Within r2SCAN meta-GGA, orthorhombic AlK2NaP2 [Ibam] is found to have a volume of 25 Å^3/atom.

Within an index that was given by hand, orthorhombic BiCZr3 [Cmcm] (gap: HSE06) (remark: with an index that was given by hand) is found to have a mask-induced best-focus difference between two pitches of 12.2 nm, a layer thickness d (OD = 3, λ = 193 nm) of 47 nm, an image contrast of the mask's dense lines of 91.7 %, a film n at 193 nm of 1.14 and an extinction coefficient k of the film at 193 nm of 2.38.

orthorhombic BiNiTe [Pmn21] was studied in r2SCAN+rVV10, where its formation enthalpy equals -0.2 eV/atom.

Within r2SCAN meta-GGA, ThRe2Al2B [P4/mmm] is found to have a formation enthalpy of -0.5 eV/atom.

Within r2SCAN meta-GGA, tetragonal CoGaHf4 [P4/nbm] is found to have a net magnetization of 0.0 μB per atom.

a chalcopyrite AgGaSe2(110) slab was studied in r2SCAN meta-GGA, where its E_surf equals 0.3 J/m2.

Within r2SCAN+rVV10, tetragonal AlCuMg2Se4 [I-42m] is found to have a lattice thermal conductivity along the a axis at 300 K from the Boltzmann transport equation with r2SCAN of 5.98 W m⁻¹ K⁻¹, a component of the lattice thermal conductivity tensor along b at 300 K (DFT-r2SCAN, BTE) of 5.98 W m⁻¹ K⁻¹, a c-axis phonon thermal conductivity κ_ph at T = 300 K (Boltzmann transport equation, r²SCAN meta-GGA) of 5.84 W m⁻¹ K⁻¹, a cutoff MFP giving half of the total lattice thermal conductivity at 300 K by the BTE with the r2SCAN meta-GGA of 103.6 nm, a Tr(κ_L)/3 of the isotopically pure material at 300 K (BTE, r2SCAN functional) of 6.05 W m⁻¹ K⁻¹ and a proportion of heat-carrying phonon scattering due to four-phonon interactions in an r2SCAN BTE calculation at 300 K of 18.0 %.

monoclinic AgNiO6Pd2 [C2/m] was studied in r2SCAN with the gap of HSE06, with independent particles, where its extinction coefficient k of the film at 193 nm equals 1.55, its film n at 193 nm equals 1.90 and its layer thickness d (OD = 3, λ = 193 nm) equals 68 nm.

Within r2SCAN meta-GGA, a monoclinic Sc5Tc(100) slab [C2/m] is found to have an E_surf of 1.0 J/m2.

Within isotropic Eliashberg theory in r2SCAN, CaAlGe2 [P-3m1] is found to have a superconducting transition temperature from isotropic Eliashberg theory of 0.0 K.

high-temperature BaO3Si was studied in r2SCAN meta-GGA, where its net magnetization equals 0.0 μB per atom.

an orthorhombic CeO8U3(100) slab [Cmmm] was studied in r2SCAN meta-GGA, where its work function φ equals 3.1 eV.

Ca3Zn3Ga2 [Cmcm] was studied in r2SCAN meta-GGA, where its photon-energy span of the hyperbolic band equals 0.00 eV, its metric chroma (C*) equals 6, its L* value equals 82.2, its CIELAB a* equals -1, its yellowness (b*) equals 6 and its smallest eigenvalue of the plasma frequency tensor equals 2.51 eV.

Within r2SCAN meta-GGA, orthorhombic La3Mg7Tl4 [Immm] is found to have a formation enthalpy of -0.3 eV/atom.

Within PBEsol with the coupling to phonons, monoclinic HgRhTl3 [C2/m] is found to have a Sommerfeld constant γ of 8.32 mJ/(mol K²).

tetragonal Cu2GdO8Sr2Ta [I4/mcm] was studied in r2SCAN+U, where its bulk modulus equals 144 GPa.